## arsenopyrite-type FeAsTe
DFT (LDA) results
remark: doubtful: it includes the strain energy of another functional's geometry
E_form: -0.3 eV/atom

## Ca1 O4 Ti2 (space group #63), Fe-on-Ca substitution, 1/6 substitution
DFT (r2SCAN) results
remark: doubtful: the cells may be in different spin or electronic states, so their differences needn't come from the stated change
substitutional energy: 4.6 eV

## Al1 Ga3 Mn4 Nb4 Ni4 (space group #215)
DFT-PBEsol results
near-Fermi-level density of states (DOS, window half-width ≈ 0.4 eV): 0.865 states/eV per atom
mixing energy relative to NbMnNiAl and NbMnNiGa in the F-43m structure: -0.080 meV atom⁻¹

## USi (space group Pnma), (010) surface, 7.0 Å film
DFT-PBEsol results
magnetic moment per atom: 0.5 μ_B/atom